Computed values

We ran DFT-HSE06 on CoCr3(PO4)4 (Pm) and found that its calculated energy band gap is 2.22 eV.
We ran DFT-HSE06 on TlPuVCl6 (#163) and found that its calculated energy band gap is 2.75 eV.
We ran DFT-HSE06 on EuClF (P4/nmm) and found that its calculated energy band gap is 3.06 eV.
We ran DFT-HSE06 on NaNp2Cl8 (#2) and found that its calculated energy band gap is 0.42 eV.
When BaAg2Cl8 (#97) is calculated with DFT-HSE06, the calculated energy band gap is 1.63 eV.
When HgAlTe2 (I4/mcm) is calculated with DFT-HSE06, the calculated energy band gap is 0.00 eV.
When Ba2CrNbS6 (#12) is calculated with DFT-HSE06, the calculated energy band gap is 1.29 eV.
When LaGaP (#12) is calculated with r2SCAN+rVV10, the calculated energy band gap is 0.00 eV.
When BiScS2 (#13) is calculated with DFT-HSE06, the calculated energy band gap is 0.00 eV.
When Ba(OH)I (Pnma) is calculated with DFT-HSE06, the calculated energy band gap is 5.27 eV.
When EuAsO2Br (#11) is calculated with DFT-HSE06, the calculated energy band gap is 2.42 eV.
When SrCuF6 (#166) is calculated with DFT-HSE06, the calculated energy band gap is 0.71 eV.
We ran DFT-r2SCAN on BaMg3 (#225) and found that its calculated energy band gap is 0.00 eV.
When Zr2BrCl3 (#187) is calculated with DFT-HSE06, the calculated energy band gap is 1.01 eV.
We ran DFT-HSE06 on NaLiU2S5 (#87) and found that its calculated energy band gap is 1.84 eV.
When Ba3SrSi8O8N8 (P1) is calculated with DFT-HSE06, the calculated energy band gap is 5.33 eV.
When FeRuSi2 (#123) is calculated with DFT-HSE06, the calculated energy band gap is 0.00 eV.
We ran DFT-HSE06 on SrZrAs2 (#166) and found that its calculated energy band gap is 0.00 eV.
We ran DFT-HSE06 on Na2YbMoO4(PO4) (#73) and found that its calculated energy band gap is 4.99 eV.
When HgTiMoO6 (#143) is calculated with DFT-HSE06, the calculated energy band gap is 3.05 eV.
We ran DFT-HSE06 on CuZrTe2 (#11) and found that its calculated energy band gap is 0.00 eV.
We ran DFT-HSE06 on CsK2IrO4 (#139) and found that its calculated energy band gap is 1.64 eV.
When Y2MgFeC (P4/mmm) is calculated with DFT-r2SCAN, the calculated energy band gap is 0.00 eV.
We ran DFT-HSE06 on Tl3La2NdSe6 (C2/m) (remark: 4f levels left out) and found that its calculated energy band gap is 1.93 eV.
When Li4VBr6F (#8) is calculated with DFT-HSE06, the calculated energy band gap is 2.84 eV.
When RbH2Cl3 (#15) is calculated with DFT-HSE06, the calculated energy band gap is 6.79 eV.
We ran DFT-HSE06 on CaY2Ge2 (P4/mbm) and found that its calculated energy band gap is 0.00 eV.
When CeMgSbN (#129) is calculated with DFT-HSE06, the calculated energy band gap is 0.77 eV.
We ran DFT-HSE06 on C11H16N4O5 (P21) and found that its calculated energy band gap is 5.20 eV.
We ran DFT-HSE06 on Cs3Ge2Br3Cl4 (#44) and found that its calculated energy band gap is 1.76 eV.
When Ca4GeSe5 (I4) is calculated with DFT-HSE06, the calculated energy band gap is 2.79 eV.
When Sm3CuGeS7 (P63) is calculated with DFT-HSE06 (remark: 4f levels left out), the calculated energy band gap is 2.66 eV. When it is measured, the band gap is 2.29 eV (hexagonal, approximate).